Calculated properties

BaMn2Pb2 (I4/mmm), on the lattice of BaMn2Sn2 by r²SCAN → DOS within ~0.2 eV of E_F 0.224 states/eV per atom, largest atomic spin magnetic moment 4.082 μ_B
C2N2O2Se (Pnma), at 1 GPa by r2SCAN+D3(BJ) → volumetric mass density 2.693 g cm⁻³, average nearest-neighbor distance ⟨d_NN⟩ 1.278 Å, average first-shell bond length around the O site 1.172 Å
Cs₂TiF₂Br₄ (C2/m, #12) by SCAN+rVV10 → computed energy band gap 1.95 eV
Cs2TaOI5 (I4mm) by DD-RSH-CAM → computed energy band gap 2.99 eV
Pb₃Mg₃S₂Se₄ (P3̄m1, #164) by HLE16 → conduction-band effective mass 0.69 m_0
CoInSn (F-43m) by PET-OMat-S (machine-learned potential) → lowest q = 0 optical phonon frequency ν_opt (minus sign if imaginary) 137.1 cm^-1
K₃SeO₄F (P4̄3m, #215) by GGA-PBEsol (remark: doubtful: two programs disagree under PBEsol) → ΔE_f -1.74 eV atom⁻¹
3R-tantalum disulfide, +1% axial strain along [11̄00] at fixed cross-section by rev-vdW-DF2 → DOS within ~0.2 eV of E_F 0.792 states/eV per atom, average electron speed at the Fermi level 2.568 10⁵ m/s, elastic strain energy 1.112 meV atom⁻¹, longitudinal stress in uniaxial tension (+) or compression (−) 1.937 GPa